Computed values

Task: estimate the r2SCAN meta-GGA result for a substitutional Pd impurity at the Ga site (Pd_Ga) (site 1 of 2) in CaGa₄O₇ (C2/c) (doped with 12.5% palladium).
Answer: total spin moment ms of the cell 1 μ_B and largest local magnetic moment (spin contribution) 0.510 μ_B

Q: What does r2SCAN meta-GGA give for a substitutional F impurity at the O site (F_O) (site 5 of 5) in cobalt pyroborate (Co₂B₂O₅) (P-1) (substitution level 1/20) (remark: doubtful: the cell isn't fully relaxed)?
A: The total spin moment ms of the cell is 23 μ_B and the largest local magnetic moment (spin contribution) is 2.632 μ_B.

Task: estimate the MS-B86bl result for a substitutional K impurity at the Sr site (K_Sr) in strontium tungstate (SrWO₄) (C2/c) (substitution level 1/4).
Answer: total spin moment ms of the cell 1 μ_B and largest local magnetic moment (spin contribution) 0.084 μ_B

Task: estimate the HSE12 result for a neutral Te-on-Pd antisite (site 4 of 4) in Pd9Ni2Te (P4/mmm) (24-atom cell) (remark: doubtful).
Answer: total spin moment ms of the cell 7.298 μ_B

Q: What does DD-r2SCANH give for a substitutional Bi impurity at the Se site (Bi_Se) in yttrium fluoroselenide (YSeF) (P6₃/mmc) (substitution level 1/18)?
A: The total spin moment ms of the cell is 1 μ_B and the largest local magnetic moment (spin contribution) is 0.338 μ_B.

Task: estimate the DFT (PBEsol) result for a substitutional Zr impurity at the La site (Zr_La) in FeLa₂LiO₆ (R-3) (substitution level 1/8) (remark: not the ground state).
Answer: total spin moment ms of the cell 11 μ_B and largest local magnetic moment (spin contribution) 2.081 μ_B

Q: What does DFT-LDA give for a substitutional Br impurity at the S site (Br_S) (site 1 of 3) in HfPt₂S₃Se₃ (P3m1) (substitution level 1/12) (remark: doubtful)?
A: The total spin moment ms of the cell is 0.490 μ_B and the largest local magnetic moment (spin contribution) is 0.074 μ_B.

Task: estimate the MVS result for a substitutional As impurity at the Co site (As_Co) (6-fold site) in Co₇Ge₆Ti₄ (Im-3m) (substitution level 1/14) (remark: doubtful).
Answer: total spin moment ms of the cell 14.64 μ_B

Q: What does DFT-LDA give for Ca substituting for Ga in β-GaS (P63/mmc) (1 in 16) (remark: doubtful: the moment doesn't fit the electron count, so bands are partly filled on this k-mesh)?
A: The total spin moment ms of the cell is 0.778 μ_B and the largest local magnetic moment (spin contribution) is 0.158 μ_B.

Task: estimate the DFT (PBEsol) result for La substituting for Ca in CaCo5 (P6/mmm) (1 in 6) (remark: doubtful).
Answer: total spin moment ms of the cell 45.31 μ_B

Q: What does r2SCAN meta-GGA give for a substitutional Ti impurity at the Sc site (Ti_Sc) in Ag₂CoF₇Sc (Imma) (substitution level 1/4) (remark: not the ground state)?
A: The total spin moment ms of the cell is 12.99 μ_B and the largest local magnetic moment (spin contribution) is 2.686 μ_B.

Q: What does vdW-DF-C09 give for a substitutional As impurity at the Te site (As_Te) (site 3 of 5) in ordered WSe₀.₇₅Te₁.₂₅ (P3m1) (substitution level 1/15) (remark: doubtful)?
A: The total spin moment ms of the cell is 0.246 μ_B and the largest local magnetic moment (spin contribution) is 0.050 μ_B.

Q: What does HSE06+D3(BJ) give for Gd substituting for Nb in 2H-NbS2 (P63/mmc) (1 in 8) (remark: doubtful)?
A: The total spin moment ms of the cell is 3.344 μ_B.

Q: What does HSE06 hybrid DFT give for a neutral Zn-on-Te antisite (site 5 of 5) in Mg2Zn4SeTe5 (P3m1) (36-atom cell) (remark: doubtful)?
A: The total spin moment ms of the cell is 2 μ_B.

Task: estimate the GAM result for S substituting for N (site 1 of 2) in CoN2O2I (Pnma) (1 in 16).
Answer: total spin moment ms of the cell 1.002 μ_B and largest local magnetic moment (spin contribution) 0.401 μ_B

Q: What does r2SCAN meta-GGA give for a substitutional Mn impurity at the Cu site (Mn_Cu) in wurtzite-stannite Cu₂MgS₄Si (substitution level 1/8)?
A: The total spin moment ms of the cell is 4 μ_B and the largest local magnetic moment (spin contribution) is 3.656 μ_B.

Task: estimate the DFT (PBEsol) result for a neutral In monovacancy (V_In) (site 2 of 2) in In₃N₆Sc₂Y (P4/mmm) (supercell of 48 atoms) (remark: doubtful: the moment doesn't fit the electron count, so bands are partly filled on this k-mesh).
Answer: total spin moment ms of the cell 1.437 μ_B and largest local magnetic moment (spin contribution) 0.142 μ_B

Q: What does r2SCAN+rVV10 give for a substitutional Mn impurity at the Ge site (Mn_Ge) in zinc metagermanate ilmenite (substitution level 1/8)?
A: The total spin moment ms of the cell is 3 μ_B and the largest local magnetic moment (spin contribution) is 2.624 μ_B.

Task: estimate the r2SCAN meta-GGA result for a substitutional Cd impurity at the Tl site (Cd_Tl) in KO₂Tl (R-3m) (substitution level 1/13).
Answer: total spin moment ms of the cell 1 μ_B and largest local magnetic moment (spin contribution) 0.131 μ_B

Q: What does r2SCAN meta-GGA give for a neutral Al monovacancy (V_Al) (next to 1 As and 3 P) in AlAs₂Ga₂P (P3m1) (supercell of 48 atoms) (remark: doubtful: the moment doesn't fit the electron count, so bands are partly filled on this k-mesh)?
A: The total spin moment ms of the cell is 1.665 μ_B and the largest local magnetic moment (spin contribution) is 0.251 μ_B.

Task: estimate the DFT (PBEsol) result for O substituting for F (10-fold site) in K2ThF6 (P-62m) (16.7% O).
Answer: total spin moment ms of the cell 1 μ_B and largest local magnetic moment (spin contribution) 0.844 μ_B

Q: What does r2SCAN meta-GGA give for a neutral O monovacancy (V_O) in Cr₂O₄Ti (C2/c) (supercell of 28 atoms)?
A: The total spin moment ms of the cell is 0.000 μ_B and the largest local magnetic moment (spin contribution) is 3.139 μ_B.

Q: What does HSE06 hybrid DFT give for a substitutional Cr impurity at the Ti site (Cr_Ti) in CdI2-type titanium ditelluride (substitution level 1/9)?
A: The total spin moment ms of the cell is 2.62 μ_B and the largest local magnetic moment (spin contribution) is 3.184 μ_B.

Task: estimate the r2SCAN meta-GGA result for a substitutional Y impurity at the Ca site (Y_Ca) in brownmillerite dicalcium aluminate (substitution level 1/8).
Answer: total spin moment ms of the cell 1 μ_B